Simulation summary

Q: What does HSE give for monoclinic Ti3Sn2N5 (C2/m, no. 12)?
A: The theoretical band-gap energy is 0.00 eV.

Q: What does r²SCAN give for rhombohedral InGa3BBi5 (R3m, no. 160)?
A: The theoretical band-gap energy is 0.00 eV.